- O6 Sr1 W2 [C2/m, No. 12], (010) facet, 4.4-Å-thick slab: DFT-r2SCAN conduction band minimum below the vacuum level 3.57 eV
- H6 Os1 Sr2 [Fm-3m, No. 225], (110) facet, 5.3-Å-thick slab: BLYP conduction band minimum below the vacuum level 1.63 eV
- SrCaGe [P4/nmm], (100) surface, 12.2 Å film: LAK conduction band minimum below the vacuum level 2.69 eV
- rutile germanium dioxide [P42/mnm, No. 136], (100) facet, 8.9-Å-thick slab: DFT-r2SCAN conduction band minimum below the vacuum level 5.95 eV